{"formula": "ScZrFeCu", "sg": "F-43m", "xc": "r2SCAN with spin–orbit coupling", "spin magnetisation [T]": 0.12}